Compound & Symmetry & System & Method & Remark & Surface energy γ [J/m²] \\
\hline
HgZnGeS4 & I-4 & (110) surface & DFT-r2SCAN & - & 0.52 \\
CsScHf3O8 & Cm & (001) surface & DFT-r2SCAN & may be polar & 1.16 \\